(010) Mo2C surface (space group Pnnm, No. 58), film thickness 10.4 Å by HSE06 hybrid DFT -> density of states within about 0.2 eV of the Fermi energy 0.476 states/eV per atom
KIn2ClBr2 (space group I4/mmm) by HSE06 hybrid DFT -> calculated lowest direct bandgap 1.956 eV
Sc3Ir2Ga4, slab model of the (001) surface, thickness t ≈ 14 Å (ordered-cell indices), Zn substitution at the outermost Ga sites by DFT (PBEsol) -> mean nearest-neighbour (NN) spacing 2.611 Å, vertical distance between the top and bottom atoms 12.09 Å, distance from a substituted site to the nearest host atom in the film 2.546 Å
In2Ga5As2Sb5 (space group Imm2, No. 44) by r2SCAN meta-GGA -> calculated HOMO-LUMO energy gap ΔEHL 0.000 eV
Sc4ZnS2 (space group Cmcm, No. 63), neutral scandium monovacancy (next to 2 S and 2 Zn), 28-atom host supercell by DFT (PBEsol) (remark: doubtful: it relaxed to a cell whose proportions differ from the given one's by over 8%) -> density of states within about 0.4 eV of the Fermi energy 0.698 states/eV per atom
In3Al2AsSb4 (space group I-4m2, No. 119), phosphorus incorporated on the arsenic sublattice, sublattice concentration 1/5 by HSE06 hybrid DFT -> calculated largest spacing between adjacent energy levels near the Fermi level 0.661 eV, calculated HOMO-LUMO energy gap ΔEHL 0.661 eV
ZnTe (space group R-3m), sheet, 2 layers by DFT-LDA -> harmonic average of the effective mass of holes over crystal directions 0.218 m0
(100) MnGaB surface (space group Cmmm, No. 65), film thickness 8.4 Å by r2SCAN meta-GGA -> E_vac − EF 4.41 eV